Computed values

With PBEsol, we obtain for a neutral C vacancy (site 1 of 3) in VTi3C3N (R3m) (32-atom cell) a density of states within about 0.4 eV of the Fermi energy of 0.354 states/eV per atom.
With r2SCAN, we obtain for the (110) surface of Ca3In3Sn2 (Cmcm) (8.7 Å film) a workfunction of 3.93 eV.
With PBEsol, we obtain for the (100) surface of HfFeNiSi2 (hafnium iron nickel silicide) (I-4m2) (5.5 Å thick) a calculated band-gap energy of 0.00 eV.
With SevenNet-0 (machine-learned potential), we obtain for the (001) surface of MgAgF4 (P21/c) (8.1 Å film) a surface energy of 0.38 J/m^2.
With HSE06, we obtain for the (110) surface of LiBaGaP2 (C2/m) (7.6 Å film) an electron affinity (EA) of 2.78 eV.
With r2SCAN, we obtain for the (010) surface of Y2CoSi2 (yttrium cobalt silicide) (C2/m) (4.1 Å thick) a magnetization M of 0.23 μB/atom.
Calculations on Ga6P5As(10-10) surface (P31m) (11.6 Å thick) with HSE06 yield an electron affinity (EA) of 3.65 eV.
With mTASK, we obtain for a neutral N self-interstitial (N_i) in Sc5In3N8 (scandium indium nitride) (Fmm2) (periodic cell with 48 atoms) a calculated widest band gap in the vicinity of the Fermi level of 1.010 eV and a calculated HOMO-LUMO gap of 1.010 eV.
With PET-OMAD-S (machine-learned potential), we obtain for the (11-20) surface of ScHf2Zr4 (R-3m) (7.9 Å film) a surface energy of 1.72 J/m^2.
With vdW-DF-cx, we obtain for a substitutional Pb impurity at the Bi site (Pb_Bi) in intermetallic ZrPd6Bi (P4/mmm) (1 out of 4) (remark: doubtful: it includes the strain energy of another functional's geometry) a ΔE_sub of -0.36 eV.
Calculations on Ti4In2C (titanium indium carbide) (I4_1/amd) with r2SCAN yield a formation enthalpy of -0.53 eV atom⁻¹.
Calculations on intermetallic Mg3La4Sc(110) surface (P4/mmm) (13.7 Å thick) with PET-OMat-S (machine-learned potential) yield a surface energy of 0.67 J/m^2.
With HSE06, we obtain for Sn2SiTeSe2S (Cm) a cell volume per atom of 32.3 A^3/atom.
With PBEsol, we obtain for Ca2Ir2GaGe (calcium iridium gallium germanide) (P4mm) an elastic stiffness coefficient c33 of 95.13 GPa, an elastic stiffness coefficient c44 of 34.68 GPa, a VRH Poisson's ratio of 0.240, an isotropic aggregate VP of 4.072 km/s, a polycrystalline transverse sound velocity of 2.381 km/s and a Debye temperature from elastic wave velocities of 288.6 K.
Calculations on the neutral Al vacancy (V_Al) (site 1 of 2) in ScAlN2 (scandium aluminum nitride) (P2/m) (supercell size: 48 atoms, reference: pure elements) with PBEsol yield an E_f of 7.36 eV.
With SevenNet-0 (machine-learned potential), we obtain for AlGa3B3N7 (R3m) a bulk modulus B0 of 243 GPa.
With PBEsol+D3, we obtain for Na2Sb2Se3S (Pm) (remark: doubtful) a directional harmonic mean hole mass ⟨1/mh*⟩⁻¹ of 0.704 m_e.
Calculations on Ta2PdS6 (C2/m) with r2SCAN+rVV10 yield a density of states within about 0.4 eV of the Fermi energy of 0.100 states/eV per atom.
Calculations on intermetallic La2Rh3Hg (R-3m) with r2SCAN yield a density of states within about 0.4 eV of the Fermi energy of 0.609 states/eV per atom.
With HSE03, we obtain for the (11-20) surface of Pb4SSe2Te (R3m) (4.3 Å film) an electron affinity (EA) of 3.14 eV.
Calculations on intermetallic SrAuBi(11-20) surface (P-6m2) (14.3 Å thick) with PBEsol yield a density of states within about 0.2 eV of the Fermi energy of 0.349 states/eV per atom.
With r2SCAN+rVV10, we obtain for Sc2TiAs3 (scandium titanium arsenide) (I4/mmm) a density of states within about 0.2 eV of the Fermi energy of 0.420 states/eV per atom.
Calculations on TaNb4Ti2C7 (tantalum niobium titanium carbide) (R-3m) with rev-vdW-DF2 yield a density of states within about 0.4 eV of the Fermi energy of 0.327 states/eV per atom.
Calculations on the (001) surface of Ag4Cu3 (C2/m) (7.5 Å film) with PBEsol (remark: doubtful) yield a density of states within about 0.2 eV of the Fermi energy of 0.338 states/eV per atom.